Calculated properties

Calculations on N_O defect near the interface between amorphous SiO₂ and the amorphous InGaZnO₄ beneath it (interface 1, depth 1.3 Å into a-InGaZnO₄, CN(Ga) = 1, CN(In) = 2) with TASK (remark: one site in one model; a metastable level in HSE06; the glass itself may hold the carrier; includes a wider rearrangement of the stack; an unsure charge correction; the same calculation in HSE06 missed its lab check) yield a transition level above valence band of amorphous InGaZnO4 (+4/0) of 0.93 eV.
With r2SCAN, we obtain for O_i near the a-HfO₂/a-InGaZnO₄ interface (0.7 Å deep in a-InGaZnO₄ from interface 1, 1 In + 1 O bonded in charge state +1, 1 Ga + 1 In + 1 Zn bonded in charge state -2) (remark: one site in one model; one charge is only metastable; the glass itself may hold the carrier; the defect moves or rebonds away from this site; its depth differs with its charge; the same calculation in HSE06 missed its lab check) a transition level above valence band of amorphous InGaZnO4 (0/-1) of 1.79 eV.
Calculations on N_O defect near the interface between amorphous Al₂O₃ and the amorphous InGaZnO₄ beneath it (0.2 Å deep in a-InGaZnO₄, measured from interface 1) with TASK (remark: one site in one model; a metastable level in HSE06; the glass itself may hold the carrier; includes a wider rearrangement of the stack; its depth differs with its charge; the same calculation in HSE06 missed its lab check) yield a transition level above valence band of amorphous InGaZnO4 (+4/+3) of 1.82 eV.